Computed values

gallium nitride, Ga-site Rh, charge 0, spin 1, about C3v symmetry, nucleus: Ga with 4 N at 1.92 to 1.95 Å, 3.22 Å from the atom with the most spin, mean of 6 alike by DD-PBE0 on HSE06 geometries (remark: the isotropic part lacks core polarization) → A_iso(⁶⁹Ga) 5.10 MHz, dipolar hyperfine coupling T(⁶⁹Ga) (A∥ = A_iso + 2T) -1.17 MHz
monoclinic gallium oxide, Ga-site Nb, charge +1, spin 1/2, on the Ga site with 6 O at a mean 2.00 Å, about Cs symmetry, nucleus: Ga with 6 O at 1.92 to 2.08 Å, 3.12 Å from the atom with the most spin, mean of 2 alike by HSE06 (remark: the isotropic part lacks core polarization) → A_iso(⁶⁹Ga) 199 MHz, dipolar hyperfine coupling T(⁶⁹Ga) (A∥ = A_iso + 2T) 2.43 MHz